Calculated properties

crystal & space group & case & method & remark & lowest antisite pair formation energy [eV] \\
\hline
Ag2ZnSnS4 & I-4 & - & r2SCAN meta-GGA & - & 0.56 \\
Ag4TeSe5 & I4/m & - & r2SCAN meta-GGA & - & 0.35 \\
zincblende MgTe & - & elements: metals & r2SCAN meta-GGA & - & 7.10 \\
Cu2ZnSiS4 & Pmn21 & elements: metals & r2SCANh & - & 0.24 \\
CaRu4As12 & Im-3 & - & r2SCAN meta-GGA & another defect is cheaper & 2.81 \\
half-Heusler MgCuSb & F-43m & - & r2SCAN meta-GGA & - & 2.29 \\
Nd2NiSb4 & P-4m2 & - & r2SCAN+rVV10 & another defect is cheaper & 2.15 \\
Fe14GaSi & P4/mmm & - & r2SCAN meta-GGA & - & -0.03 \\
Mg2HgZnS4 & I-42m & - & r2SCAN+rVV10 & - & 0.03 \\
HfMn3 & P3m1 & - & r2SCAN meta-GGA & - & -0.30 \\
AlVO4 & P-1 & - & HSE06 hybrid DFT & - & 1.99 \\
hexagonal Mn3Ge & P63/mmc & - & r2SCAN meta-GGA & - & 1.20 \\
MgRh2S4 & Fd-3m & - & r2SCAN meta-GGA & - & 1.62 \\
Cu2ZnGeTeS3 & Cm & elements: metals & r2SCAN meta-GGA & - & 0.17 \\
ZrFe5Si3 & P4/mmm & - & r2SCAN meta-GGA & - & 1.67 \\
BaGa2As2 & P21/c & - & r2SCAN+rVV10 & - & 2.53 \\
Ti2AlN & P63/mmc & - & r2SCAN meta-GGA & - & 2.58 \\
V6FeAl & Pm-3 & - & r2SCAN meta-GGA & - & 0.10 \\
YScMn3FeGe4 & Pmm2 & elements: metals & r2SCAN meta-GGA & - & -0.22 \\
YMnSn2 & Pbam & - & r2SCAN meta-GGA & - & 1.46 \\
Cu2GeTeS2 & Cc & elements: metals & r2SCAN meta-GGA & - & 0.69 \\
Ca5Pb3 & P63/mcm & - & r2SCAN meta-GGA & - & 1.37 \\
CuCd2GaTe4 & I-42m & - & HSE06 hybrid DFT & - & 0.13 \\
SrRhSi2 & P21/m & - & r2SCAN meta-GGA & - & 1.57 \\
chalcopyrite AgInS2 & - & - & r2SCAN meta-GGA & - & 1.24 \\
rucklidgeite (PbBi2Te4) & R-3m & - & r2SCAN+rVV10 & - & 0.30 \\
Cu4ZrTe4 & P-43m & elements: metals & r2SCAN meta-GGA & another defect is cheaper & 2.05 \\
BaIn2Te4 & Cccm & - & r2SCAN+rVV10 & - & 3.28 \\
AgCuHgSiS4 & I-4 & - & r2SCAN meta-GGA & - & 0.11 \\
Th3RuTe2 & C2/m & - & r2SCAN meta-GGA & - & 0.91 \\
Mn2FeGe3 & Cmmm & - & r2SCAN meta-GGA & - & 0.09 \\
CuGePSe & R3m & - & r2SCAN meta-GGA & - & 0.55 \\